| Crystal | Symmetry | Method | R at λ = 450 nm [%] | R at λ = 550 nm [%] | R at λ = 633 nm [%] | R at λ = 650 nm [%] |
|---|---|---|---|---|---|---|
| ErGa₆ | P4/nbm, no. 125 | r2SCAN | 67 | 64 | 67 | 67 |
| La₂AuGe₃ | Imm2, no. 44 | r2SCAN | 46 | 47 | 49 | 50 |
| La₂Ir₃Ga₅ | Ibam, no. 72 | r2SCAN | 41 | 46 | 47 | 47 |
| Ho₂Al₃Ge₄ | Cmce, no. 64 | r2SCAN | 62 | 63 | 63 | 63 |